First-principles data

p(2×2) asymmetric-dimer phase of clean Si<sub>0.5</sub>Ge<sub>0.5</sub>(100), F atom (bonded to Ge of the surface) of reacted SF6 (split into F3S (on Ge), F (on Ge) and 2 × F (on Si)), adsorbed at an areal density of 0.82/nm² / HSE06 ΔSCF on r2SCAN+rVV10 geometries (remark: its lab check passed, but had no case like this; one random arrangement of the alloy; other products may be lower) / E<sub>B</sub>(F 1s) (adsorbate-free surface E<sub>vac</sub> = 0, calibrated to one experimental line) 688.81 eV